Calculated properties

We ran transition-state theory on r2SCAN-D4//PBE0-D3(BJ) on the gas-phase reaction SiHCl3 + NH3 → SiCl3(NH2) + H2 (remark: not checked against measurements; the barrier from the reactants' complex may be much higher) and found that its log10 of the rate per molecule in s⁻¹ at a co-reactant partial pressure of 100 Pa and 200 °C is -12.7, its log10 of the rate per molecule in s⁻¹ at a co-reactant partial pressure of 100 Pa and 300 °C is -10.0 and its log10 of the rate per molecule in s⁻¹ at a co-reactant partial pressure of 100 Pa and 400 °C is -8.1. We ran DD-PBE0 on HSE06 geometries on substitutional chlorine on the nitrogen site (Cl_N) in 2H-AlN (charge -1, spin 1/2, about Cs symmetry, nucleus: Al with 4 N at 1.92 to 2.03 Å, 2.69 Å from the atom with the most spin) (remark: the isotropic part lacks core polarization) and found that its ²⁷Al isotropic hyperfine coupling constant is -27.1 MHz and its axial part b of the aluminum-27 hyperfine interaction (A∥ = A_iso + 2b) is -2.40 MHz. When CoCp(CO)2 adsorbed on Si-terminated CoSi2(111) precovered with 1.3 Co(Cp) per nm² (lateral cell area: 1.49 nm²) is calculated with optB88-vdW//rev-vdW-DF2 (remark: the same calculation in rev-vdW-DF2 missed its lab check on clean surfaces; an adsorbed state may be short-lived), the adsorption energy E_ads (negative = bound) is -1.31 eV and the change in adsorbate binding energy from the clean surface (positive = weakened, negative = strengthened) is 0.02 eV. We ran r²SCAN on a Ga atom (bonded to 4 O; 2.90 Å from the defect) at an O vacancy holding one H (charge -1; as H on metal; the missing O was bonded to 2 Ga and 1 Zn; nearest metals Ga at 1.9 Å, Zn at 2.5 Å, Ga at 2.9 Å, Ga at 3.1 Å and In at 3.6 Å) in InGaZnO4 in the amorphous state (remark: not checked against measurements; a learned potential made the glass; metals trap two of the electrons, and in HSE06 such forms are almost never as stable as charge +1; includes a lasting rearrangement of the glass; without the cell's charged background, about 0.2 eV higher per unit of positive charge; with the core hole its sign may differ) and found that its initial-state Ga 1s binding energy relative to the average for gallium in the defect-free film is 0.17 eV and its defect-induced initial-state shift in the Ga 1s binding energy of the same atom is 0.16 eV. We ran ωB97M-V/SMD//B3LYP-D4 on the fourth transition state in the aqueous cleavage of the Si-N bond of Si(NHSiH3)(NH2)2-NH2 (a cluster model of silicon nitride) by water (3 further explicit waters, in pure water, associative path; at this point: Si-N breaks) and found that its Si(central)–N(leaving) Wiberg index is 0.13, its charge of the central Si in Knizia's intrinsic atomic orbital scheme is 1.76 e and its partial charge on the leaving nitrogen from intrinsic atomic orbital analysis is -0.83 e. We ran rev-vdW-DF2 on a single Cu-for-Si substitution 2.3 Å deep in the Mo/Si-terminated (110) slab of tetragonal MoSi2 (remark: this method missed its lab check on pure metals) and found that its formation energy of substitutional Cu on the Si site (referenced to the elemental solids) is 1.72 eV. When gaseous BCl2(OSiH3) (name: dichloro(siloxy)borane) is calculated with binary-encounter-Bethe (BEB) theory on Hartree-Fock orbitals with an ωB97M-V threshold (remark: not checked against measurements), the total electron-impact ionization cross section Q_ion(12 eV) is 0.0481 Å², the total electron-impact ionization cross section Q_ion(15 eV) is 1.04 Å², the total electron-impact ionization cross section Q_ion(20 eV) is 3.84 Å², the total electron-impact ionization cross section Q_ion(30 eV) is 8.07 Å², the total electron-impact ionization cross section Q_ion(50 eV) is 11.6 Å² and the total electron-impact ionization cross section Q_ion(70 eV) is 12.3 Å². When the reaction SbH3(g) → SbH2* + H* (dissociative adsorption) at the two atoms of one dimer (bare Si and bare Si) on hydrogen-passivated (2×1) reconstruction of the silicon (001) surface, outside the reaction site (lateral cell area of 2.36 nm²) is calculated with r2SCAN+rVV10, the interatomic distance of the newly created Sb-Si bond in the reaction product is 2.59 Å and the interatomic distance of the newly created H-Si bond in the reaction product is 1.49 Å. When the aqueous cleavage of the Si-O bond of Si(CH3)3-OSiH3 (a cluster model of a low-k organosilicate) by HF with H3O⁺ (3 further explicit waters, etchant at 1 mol/L, its parts already together, direct path with no adduct) is calculated with r2SCAN-D4/SMD//B3LYP-D4 (remark: this method missed its lab check; the change with temperature is unreliable), the log10 of the Eyring rate constant per bond (s⁻¹) at 80 °C and 1 M preassociated etchant is -1.2. We ran PBEsol ΔSCF on HSE06 geometries on a Zn atom (bonded to 3 O at 1.95 to 2.07 Å; 2.0 Å from the defect's centre; 1.1 Å into the amorphous InGaZn4O7 from the interface) at N on O's site with added H (charge 0; 1.7 Å into the amorphous InGaZn4O7 from the interface) in a stack of amorphous Al2O3 on an amorphous InGaZn4O7 substrate (remark: atoms' shifts narrowly missed their lab check; one small model of the interface; a lower structure may be missing) and found that its Zn 2p XPS peak shift toward higher binding energy from the average position inside the amorphous InGaZn4O7 before the defect is introduced is 0.30 eV, its initial-state part of ΔE_B(Zn 2p) w.r.t. the mean E_B of interior sites in amorphous InGaZn4O7 with the defect absent is 0.14 eV and its Zn 2p binding energy shift arising from final-state effects, relative to the average line inside the amorphous InGaZn4O7 in the absence of the defect is 0.16 eV. When Mn on Si's site in 4H-SiC [P63mc] (4H polytype, charge -1, spin 2, on the quasi-cubic site of Si, about Cs symmetry, nucleus: Mn with 4 C at 2.01 to 2.04 Å, part of the defect and with the most spin) is calculated with PBEsol on HSE06 geometries (remark: transition-metal guests' couplings missed their lab check; the orbital term is left out, and may be large), the ⁵⁵Mn isotropic hyperfine coupling constant is -62.5 MHz and the ⁵⁵Mn dipolar HFC constant (A∥ − A_iso)/2 is -15.0 MHz. When gaseous SFBr⁺ (doublet, cation of: bromofluorosulfur) is calculated with ωB97X-D3(BJ), the r(S-F) is 1.540 Å, the r(S-Br) is 2.053 Å and the θ_Br-S-F is 105 °.